all-amorphous Al₂O₃-on-SiO₂ stack, Al atom (bonded to 4 O at 1.70 to 1.89 Å; 2.9 Å from the defect's centre; 3.2 Å into the amorphous Al2O3 from the interface) at an O vacancy with added 2 H (charge +2; 0.4 Å into the amorphous Al2O3 from the interface) in a stack / HSE06 (remark: one small model of the interface; includes a wider rearrangement of the stack) / net charge on Al from ground-state IAO population analysis 1.38 e